monolayer MgCl₂ on monolayer PtSe₂ in antiparallel AbC AcB stacking (atomic planes listed from the bottom, A/B/C for anions, layers strained to share one in-plane unit cell) was studied in optB86b-vdW (remark: not checked against measurements; sensitive to the choice of valence shells), where its interlayer spacing d (between the facing atomic planes) equals 3.155 Å.
Within r²SCAN+rVV10, monolayer SnSSe on monolayer PtSe₂, S-Sn-Se from the bottom, in AbC AbC stacking (atomic planes listed from the bottom, A/B/C for anions, layers strained to share one in-plane unit cell) (remark: not checked against measurements) is found to have an interlayer spacing d (between the facing atomic planes) of 2.955 Å, a Δφ (electrostatic potential in vacuum, above minus below) of 345.4 mV, an interlayer shear frequency ωS in the rigid-layer model of 17.9 cm-1, an interlayer breathing mode of rigid layers of 24.6 cm-1 and a net electron gain of the top layer from the bottom layer of -0.19 ×10¹² cm⁻².
the AbbA BaC-stacked ZrSSe/GaSe heterobilayer with ZrSSe on top, ordered S-Zr-Se from the bottom (atomic planes listed from the bottom, A/B/C for anions, layers strained to share one in-plane unit cell) was studied in r²SCAN+rVV10 (remark: not checked against measurements), where its interlayer spacing d (between the facing atomic planes) equals 3.216 Å, its Δφ (electrostatic potential in vacuum, above minus below) equals -121.6 mV, its interlayer shear frequency ωS in the rigid-layer model equals 12.3 cm-1, its interlayer breathing mode of rigid layers equals 28.8 cm-1 and its net electron gain of the top layer from the bottom layer equals 1.41 ×10¹² cm⁻².